Density, by material and method

Pd2Sn (Pnma). Calculations give 10.62 g/cm³ with DFT-PBE, 11.16 g/cm³ with DFT-PBEsol and 10.91 g/cm³ with DFT-r2SCAN. In the lab it is 11.08 g/cm³ (paolovite, calculated from cell, X-ray).

NZP-type RbZr2(PO4)3. Calculations give 3.42 g/cm³ with DFT-r2SCAN. Experiment gives 3.48 g/cm³ (single crystal, X-ray density, X-ray diffraction).

Nb4Cr2Si5 (Ibam). Calculations give 6.42 g/cm³ with DFT-r2SCAN and 6.63 g/cm³ with DFT-PBEsol. Experiment gives 6.41 g/cm³ (Si5V6 type, X-ray density, X-ray diffraction).

Bi2Te2Se (R-3m). Calculations give 8.18 g/cm³ with HSE06+D3 and 7.875 g/cm³ with PBE+D3(BJ). Experiment gives 7.5 g/cm³ (kawazulite) and 8.08 g/cm³ (kawazulite, calculated from X-ray cell).